CaRuAl2 in Cmcm; r2SCANh; energy of formation: -0.46 eV per atom